cubic InY₂Te₄ [Fd-3m] / r2SCAN+rVV10 / ε2 at 3 eV excluding the intraband (Drude) term: 11 / ε2 at 5 eV excluding the intraband (Drude) term: 9.1